Simulation summary

DFT-HSE06 predicts that Ni9W4 (No. 166) has a mean density of states in a window of roughly ±0.4 eV centred on EF of 0.712 states/eV per atom.
HISS predicts that Pb substituting for In in InTe (Fm-3m) (1 in 16) has a mean density of states in a window of roughly ±0.4 eV centred on EF of 0.376 states/eV per atom.
DFT-PBEsol gives ScCaAsO (No. 51) a mean density of states in a window of roughly ±0.4 eV centred on EF of 0.031 states/eV per atom.
DFT-HSE06 gives a neutral Ni vacancy (V_Ni) (site 2 of 4) in Al6Ni4CoRh (No. 25) (periodic cell with 24 atoms) a mean density of states in a window of roughly ±0.4 eV centred on EF of 0.210 states/eV per atom, a spin polarization near EF of 18.75 %, a net μ_spin per cell of 3.986 Bohr magnetons and a largest atomic spin magnetic moment of 1.487 Bohr magnetons.
DFT-HSE06 predicts that Cu substituting for Mn in MnAu4Al2 (I4/mmm) (1 in 4) has a mean density of states in a window of roughly ±0.4 eV centred on EF of 0.266 states/eV per atom, a spin polarization near EF of 0.51 %, a net μ_spin per cell of 4.123 Bohr magnetons and a largest atomic spin magnetic moment of 4.229 Bohr magnetons.
DFT-r2SCAN gives Cu4YLaO8 (No. 82) a mean density of states in a window of roughly ±0.4 eV centred on EF of 0.228 states/eV per atom, a spin polarization near EF of 81.98 %, a largest atomic spin magnetic moment of 0.323 Bohr magnetons and a mixing energy relative to LaCu2O4 and YCu2O4 in the I41/a structure of 3.336 meV/atom.
BLYP gives Al4PtFe3 (No. 123) a mean density of states in a window of roughly ±0.4 eV centred on EF of 0.780 states/eV per atom, a spin polarization near EF of -37.51 % and a largest atomic spin magnetic moment of 0.549 Bohr magnetons.
rev-vdW-DF2 gives a neutral H interstitial (H_i) in In3Pd12Sb (No. 123) (periodic cell with 32 atoms) a mean density of states in a window of roughly ±0.4 eV centred on EF of 0.590 states/eV per atom.
DFT-r2SCAN predicts that a neutral Ni vacancy (site 1 of 2) in Ni2GaGeO6 (R3) (40-atom cell) has a mean density of states in a window of roughly ±0.4 eV centred on EF of 0.153 states/eV per atom, a spin polarization near EF of 99.19 %, a net μ_spin per cell of 8 Bohr magnetons and a largest atomic spin magnetic moment of 1.395 Bohr magnetons.
r2SCAN+rVV10 predicts that substitutional Li on the Au site (Li_Au) in AuMn2C (No. 166) (25% Li doping) has a mean density of states in a window of roughly ±0.4 eV centred on EF of 0.387 states/eV per atom, a spin polarization near EF of -47.87 %, a net μ_spin per cell of 22.36 Bohr magnetons and a largest atomic spin magnetic moment of 2.913 Bohr magnetons.
DFT-r2SCAN predicts that Rh8AgW3 (No. 1) (close dopant pair) has a mean density of states in a window of roughly ±0.4 eV centred on EF of 0.678 states/eV per atom and a defect–defect interaction energy (negative if attractive) of -0.120 eV.
DFT-HSE06 predicts that AlPtRuMo5 (No. 25) has a mean density of states in a window of roughly ±0.4 eV centred on EF of 0.460 states/eV per atom.
DFT-r2SCAN gives substitutional Hf on the Zr site (Hf_Zr) in Ta4ZrC3 (No. 194) (16.7% Hf doping) a mean density of states in a window of roughly ±0.4 eV centred on EF of 0.461 states/eV per atom.
r2SCAN+rVV10 gives substitutional Bi on the Mn site (Bi_Mn) in Mn3Ag4Te8 (No. 166) (1 out of 6) a mean density of states in a window of roughly ±0.4 eV centred on EF of 0.468 states/eV per atom, a spin polarization near EF of 45.15 %, a net μ_spin per cell of 18.16 Bohr magnetons and a largest atomic spin magnetic moment of 4.175 Bohr magnetons.
vdW-DF-cx gives RhNb3 (No. 223) a mean density of states in a window of roughly ±0.4 eV centred on EF of 0.933 states/eV per atom.
SOGGA predicts that neutral Y on the Pt site (Y_Pt) in BiPt2Y2 (No. 127) (periodic cell with 30 atoms) (remark: doubtful) has a mean density of states in a window of roughly ±0.4 eV centred on EF of 0.491 states/eV per atom.